First-principles data

crystal	symmetry	system	functional	calculated widest gap near the Fermi level [eV]	calculated gap between filled and empty levels [eV]
TlSbTeO6	P312, No. 149	neutral point defect V_O, 27-atom simulation cell	HSE06 hybrid DFT	3.044	3.044